r2SCAN+U predicts that tetragonal NiCs3O4 [I-42m] has a density of 4.51 g/cm³.
PBE gives monoclinic FeCuS4 [P2_1/c] a density of 4.67 g/cm³, an energy above competing phases of 50 meV/atom, a cohesive energy of 3.73 eV/atom and a states at Fermi level of 0.45 per eV per atom.
r²SCAN gives orthorhombic PtScY [Pnma] a density of 8.09 g/cm³, an energy above competing phases of -29 meV/atom, a cohesive energy of 5.67 eV/atom and a states at Fermi level of 0.95 per eV per atom.
r2SCAN+rVV10 gives tetragonal CrYbSb [P4/nmm] a density of 8.25 g/cm³, an energy above competing phases of 76 meV/atom, a cohesive energy of 3.62 eV/atom and a states at Fermi level of 0.42 per eV per atom.